First-principles data

ordered AlAs0.75Sb0.25 (Pmm2, no. 25); HSE03; calculated energy band gap: 1.35 eV
ordered Ba0.5Sr0.5TiO3 (Fm-3m, no. 225); DFT (LDA); calculated energy band gap: 1.76 eV; vs measured: Ba0.5Sr0.5TiO3 (alloy, Pm-3m): optical gap = 3.96 eV (film)
Al2 Ga1 O6 Sc1 (R3, no. 146); PBE0; calculated energy band gap: 6.97 eV
Ni3 Pd1, slab model of the (110) surface, thickness ≈ 8 Å, indexed as {111} in the underlying cubic cell, In substituted for the outermost Pd; DFT-PBE; calculated energy band gap: 0.00 eV